Computed values

1. Cu(111) (bare) vs. AlN(0001) (top Al atoms: 75% NH₂, 25% NH₃), initial uptake of tetraisopropoxohafnium with no inhibitor, precursor at 10 Pa: transition-state theory on rev-vdW-DF2//r2SCAN+rVV10 (no better than guessing on published processes) (remark: this method missed its lab check on sticking probabilities; first steps on ideal surfaces, not a film's selectivity; the limits are for a further step that takes 1 s or no time; this approach missed its lab check on selectivity; uptake on AlN may be too low; uptake on Cu(111) may be too high) minimum log10 ratio of the uptake rate on Cu(111) to that on AlN at 150 °C 7.5, minimum log10 ratio of the uptake rate on Cu(111) to that on AlN at 250 °C 6.5, minimum log10 ratio of the uptake rate on Cu(111) to that on AlN at 350 °C 5.8